At the DFT-r2SCAN level, an In atom (bonded to 5 O at 2.04 to 2.21 Å) in amorphous In-Ga-Zn-O (In:Ga:Zn = 2:1:1) (melt-quench model no. 4, without defects) (remark: such values missed their lab check, which had only other elements; a learned potential made the glass) shows a QCC C_Q for In-115 of 243 MHz and a quadrupolar asymmetry of 0.81. According to DFT-PBEsol, a rutile cell of 8 TiO₂ formula units in which silicon replaces 1 of the titanium atoms (commensurately strained (110) film on RuO₂, P1 structure, indexed on the ideal rutile cell with a ≤ b) (remark: the same calculation in PBEsol on the r2SCAN+rVV10 structure missed its lab check; for one orientation of the dopants) has a clamped-ion permittivity ε∞,a of 6.88, a b-axis optical permittivity of 6.89 and an optical permittivity ε∞ along c of 7.73. According to ωB97X-D3(BJ), the homogeneous gas reaction in which Al(CH₃)₃ and AlI₃ swap ligands to yield Al(CH₃)₂I and Al(CH₃)I₂ has a bond length r(Al–C) (reactant 1, reacting bond) of 1.96 Å, a Mayer bond order of the reacting Al-C bond in the first reactant of 1.05, an atomic charge of Al in the first reactant from Hirshfeld population analysis of 0.59 e, a d(Al–I) of the reacting bond in the second reactant of 2.43 Å, a Mayer bond order in reactant 2 of the Al–I bond involved in the reaction of 1.29 and a Hirshfeld charge on Al in the second reactant of 0.35 e. At the r2SCAN-D4//ωB97X-D3(BJ) level, gaseous HfH (name: hafnium monohydride) (remark: not checked against measurements) shows an EA_vert of 0.54 eV, an adiabatic electron affinity of 0.51 eV and an E(neutral) − E(anion) at the anion's equilibrium geometry of 0.64 eV.